We ran GGA-PBE on orthorhombic Ca2BiTaO6 (space group #25) and found that its electron effective mass is 2.27 m_e.
When monoclinic Ga2AlSbAs2 (space group #8) is calculated with LDA, the electron effective mass is 0.05 m_e.